Pd2LaSi3 in P6/mmm
functional: PBEsol
remark: doubtful
DOS near E_F (about ±0.2 eV): 0.441 states/eV per atom

In2KCAs in P4mm
functional: TPSS
remark: doubtful
DOS near E_F (about ±0.2 eV): 0.128 states/eV per atom

Nb2AsP in Imm2, biaxial ε_∥ = -0.8%, (001) plane
functional: WC
DOS near E_F (about ±0.2 eV): 0.179 states/eV per atom

CuRuTi2 in P4/mmm
functional: r²SCAN
DOS near E_F (about ±0.2 eV): 0.906 states/eV per atom
mean Fermi velocity ⟨v_F⟩: 2.751 10⁵ m/s

Ni3Ag3Sn2 in Pm
functional: PBEsol
remark: doubtful
DOS near E_F (about ±0.2 eV): 0.732 states/eV per atom

TiHfS4 in I-4m2, at 5 gigapascals
functional: LAK
remark: doubtful
DOS near E_F (about ±0.2 eV): 0.041 states/eV per atom

MoTi3Si3Ge in Pmm2
functional: LDA
DOS near E_F (about ±0.2 eV): 0.603 states/eV per atom

Si4CGe3 in Amm2, +0.5% uniaxial strain along [010]
functional: revPBE
DOS near E_F (about ±0.2 eV): 0.114 states/eV per atom

SnSTe in P63mc, keeping the WSTe lattice
functional: LDA
DOS near E_F (about ±0.2 eV): 0.584 states/eV per atom

CoCu in P-6m2, -2.4% biaxial strain in the (11-20) plane, other dimensions held
functional: WC
DOS near E_F (about ±0.2 eV): 0.927 states/eV per atom
mean Fermi velocity ⟨v_F⟩: 3.412 10⁵ m/s
spin polarization near the Fermi level: -64.04 %
highest spin magnetic moment among all atomic sites: 1.572 Bohr magnetons

Ta4AsBr in P4mm
functional: vdW-DF-cx
DOS near E_F (about ±0.2 eV): 0.605 states/eV per atom

TaVSe4 in P-6m2
functional: PBE+D3(BJ)
DOS near E_F (about ±0.2 eV): 0.577 states/eV per atom
spin polarization near the Fermi level: -16.27 %
highest spin magnetic moment among all atomic sites: 0.926 Bohr magnetons

Sc3HfN4 in Pm-3m, uniaxially strained by +3% along [001], zero transverse strain
functional: RPBE
DOS near E_F (about ±0.2 eV): 0.155 states/eV per atom
strain-induced change in total energy: 11.34 meV per atom
uniaxial stress (tension positive): 10.08 GPa

SrInH3 in Pm-3m, keeping the LiSrH3 lattice
functional: rVV10
DOS near E_F (about ±0.2 eV): 0.447 states/eV per atom

Co6MoW in P-6m2, uniaxially strained by +3% along [11-20], zero transverse strain
functional: PBE
DOS near E_F (about ±0.2 eV): 0.713 states/eV per atom
spin polarization near the Fermi level: -21.39 %
highest spin magnetic moment among all atomic sites: 0.409 Bohr magnetons
uniaxial stress (tension positive): 12.32 GPa

MnHfGe in P-62m
functional: PBEsol
DOS near E_F (about ±0.2 eV): 0.866 states/eV per atom
spin polarization near the Fermi level: -16.50 %
highest spin magnetic moment among all atomic sites: 2.224 Bohr magnetons